DFT results

crystal; symmetry; system; method; result
Ni₃MnSc₄O₁₂; P1̄, No. 2; -; r²SCAN+U; "largest atomic moment 2.65 μB; magnetisation 0.42 T; lead of parallel spins over the best other order 6 meV per magnetic atom"
Ag₂PdPtS₄; C2/m, No. 12; temperature: 300; Boltzmann equation in PET-MAD, on a structure that the potential relaxed and DFT didn't; "share of the lattice thermal conductivity that is tunnelling between modes at 300 K by the Boltzmann equation in a learned potential 1.71 %; share of the heat-carrying phonons' scattering that is by four-phonon collisions at 300 K by the Boltzmann equation in a learned potential 18.9 %; free path beyond which half of the heat is carried at 300 K by the Boltzmann equation in a learned potential 27.4 nm; lattice thermal conductivity along a at 300 K by the Boltzmann equation in a learned potential 7.73 W/(m K); lattice thermal conductivity along b at 300 K by the Boltzmann equation in a learned potential 9.73 W/(m K); lattice thermal conductivity along c at 300 K by the Boltzmann equation in a learned potential 4.59 W/(m K)"
NiP₂; Pnnm, No. 58; spin-orbit: if heavy; phonons alone in r²SCAN, at 300 K; "phonon-limited resistivity at 300 K in r2SCAN, with any correction for spin-orbit coupling 17.67 μΩ cm; mean free path of electrons at 300 K in r2SCAN, with any correction for spin-orbit coupling 26.8 nm"
Fe₈Co₃Ni; P3̄m1, No. 164; -; DFT-r2SCAN; "shear modulus 96 GPa; Young's modulus 247 GPa"
SiOS; P41; -; DFT-r2SCAN; bulk modulus 29 GPa
BeSiS3; I-42d; -; r²SCAN+rVV10; net magnetic moment 0.0 μB/atom
ScSbO₃; R3̄, No. 148; -; optB86b-vdW; net magnetic moment 0.0 μB/atom
Cs7Li4TlTa4O16; Pm; -; r²SCANh; formation energy -2.5 eV/atom
Sr₂Eu(PO₄)₂; R3̄m, No. 166; -; DFT-HSE06; calculated band gap 3.4 eV
Ac₂OTe₄; Amm2, No. 38; -; vdW-DF3-opt2; "density 7.60 g/cm³; energy above competing phases 59 meV/atom; states at Fermi level 0.18 per eV per atom"
Ta2MoO6; P42/mnm; (110) surface; DFT-r2SCAN; work function 4.2 eV
Na₃LiCd₂Ge₂Se₈; P4̄, No. 81; -; r²SCAN+rVV10; volume 27 Å³/atom